clean Si-Co-Si trilayer-terminated CoSi2(111), Si atom (in C6H18N3Si; bonded to 3 N, and to Co of the surface) of reacted SiH(NMe2)3 (split into C6H18N3Si (on Co and Si) and H (on Co)), adsorbed at an areal density of 0.91/nm² / PBEsol ΔSCF on r²SCAN+rVV10 geometries (remark: its lab check passed, but had no case like this; other products may be lower) / silicon 2p3/2 electron binding energy below the Fermi level after calibration against a single experimental peak 101.32 eV / XPS chemical shift of Si 2p3/2 from the substrate component 1.74 eV
Si2N2O [Cmc21], vacancy of N next to a vacancy of Si, charge 0, spin 1/2, about C1 symmetry, nucleus: Si with 1 O at 1.63 Å and 3 N at 1.72 to 1.73 Å, 1.72 Å from the atom with the most spin, mean of 2 alike / hybrid DFT (HSE06) / atomic spin population (Voronoi partitioning) 0.006 electrons / s-projected spin magnetization within the atom's PAW sphere -0.004 electrons / atomic p spin population ρ_p (PAW sphere) -0.007 electrons / atomic d spin population ρ_d (PAW sphere) 0.007 electrons